First-principles data

r2SCAN gives Ti₄TaNb₃ in P4/mmm (using the Nb₃TaMo₄ cell parameters) a mean distance to the nearest neighbour of 2.784 Å and a mean distance from the Ti site to its 8 nearest neighbours of 2.788 Å.
r2SCAN predicts that Co₆Nb₇ in R-3m (uniaxial strain ∥ [1-100]: +2%, transverse dimensions constant) has a mean distance to the nearest neighbour of 2.538 Å, a shortest distance from Nb to its first shell of neighbours of 2.508 Å and a longest distance from Nb to its first shell of neighbours of 3.198 Å.
r2SCAN predicts that SnAgY in P6₃mc (+3.6% biaxial strain in (0001), no Poisson relaxation) has a mean distance to the nearest neighbour of 2.979 Å, a shortest distance from Y to its first shell of neighbours of 3.117 Å and a longest distance from Y to its first shell of neighbours of 3.723 Å.
r2SCAN predicts that BaCa2CdSi2O8 in P-3m1 (on the lattice of BaCa2MgSi2O8) has a mean distance to the nearest neighbour of 1.799 Å and a mean distance from the Cd site to its 6 nearest neighbours of 2.143 Å.
HSE06+D3 gives BiSe₂ in C2/m (uniaxial strain ∥ [010]: -3.6%, transverse dimensions constant) a mean distance to the nearest neighbour of 2.591 Å, a shortest distance from Bi to its first shell of neighbours of 2.712 Å and a longest distance from Bi to its first shell of neighbours of 2.962 Å.
r2SCAN predicts that Ca2LaYGa4Si4 in C2/m (on the lattice of Ca2LaYAl4Si4) has a mean distance to the nearest neighbour of 2.650 Å and a mean distance from the Ga site to its 3 nearest neighbours of 2.434 Å.
r2SCAN predicts that Ni₃Nb₄ in P6/mmm (using the Nb₄Au₃ cell parameters) has a mean distance to the nearest neighbour of 2.702 Å and a mean distance from the Ni site to its 12 nearest neighbours of 2.865 Å.
HSE06 predicts that Zn₃Be₂S₃Te₂ in R3m (+5.4% shear, axes [0001] and [1-100]) has a mean distance to the nearest neighbour of 2.298 Å, a shortest distance from Be to its first shell of neighbours of 2.073 Å and a longest distance from Be to its first shell of neighbours of 2.417 Å.
r2SCAN predicts that LuB2C2 in P4/mbm (on the lattice of YB2C2) has a mean distance to the nearest neighbour of 1.751 Å and a mean distance from the Lu site to its 16 nearest neighbours of 2.712 Å.
PBEsol predicts that Pt4NiHg in P4/mmm (on the lattice of Pt4NiZn) has a mean distance to the nearest neighbour of 2.620 Å and a mean distance from the Hg site to its 12 nearest neighbours of 2.795 Å.
r2SCAN predicts that InLi₂Ce in P4/mmm (+4.5% shear, axes [001] and [100]) (remark: doubtful: the cell may not be fully relaxed) has a mean distance to the nearest neighbour of 2.885 Å and a shortest distance from In to its first shell of neighbours of 2.838 Å.
r2SCAN predicts that Mo₆BaKSe₆ in P-6 (using the KBaMo₆Te₆ cell parameters) has a mean distance to the nearest neighbour of 2.774 Å and a mean distance from the Se site to its 4 nearest neighbours of 2.723 Å.
HSE06 predicts that Ca₂CdAsBi in Cmc2₁ (using the Ca₂CdSbBi cell parameters) has a mean distance to the nearest neighbour of 2.993 Å and a mean distance from the As site to its 8 nearest neighbours of 3.128 Å.
r2SCAN gives Sr3Ca3Pb10 in C2 (on the lattice of Sr3Ca3Sn10) a mean distance to the nearest neighbour of 3.238 Å and a mean distance from the Pb site to its first shell of neighbours of 3.401 Å.
r2SCAN gives CdHg3Se3Te in Amm2 (on the lattice of MgHg3Se3Te) a mean distance to the nearest neighbour of 2.678 Å and a mean distance from the Cd site to its 4 nearest neighbours of 2.678 Å.
r2SCAN gives Zn₃PbSeTe₃ in Amm2 (using the HgZn₃SeTe₃ cell parameters) a mean distance to the nearest neighbour of 2.603 Å and a mean distance from the Pb site to its 4 nearest neighbours of 2.939 Å.